Simulation summary

Task: estimate the r²SCAN+rVV10 result for the etch step (*Si)SiF3 + F2(g) → *SiF + SiF4(g) (F2 breaking the last Si-Si back bond; once the site has reacted with 2 F2; Ge in place of one of the site's Si neighbours) on mono-F-terminated Si(100)-(2×1) (one F bonded to each dimer atom) (1.18 nm² cell).
Answer: length of the new Si-F bond in the product 1.61 Å

Task: estimate the r²SCAN+rVV10 result for the etch step (*O)2(*S)SiF + HF(g) + HF(g) → (*O)(*S)SiF2 + *OH + HF(g) (HF breaking the Si-O back bond, with a second HF as the proton's relay; S in place of one of the site's O neighbours) on α-cristobalite SiO2(101) with 4.9 single Si-OH groups per nm² (1.63 nm² cell).
Answer: length of the new Si-F bond in the product 1.58 Å and length of the new O-H bond in the product 0.96 Å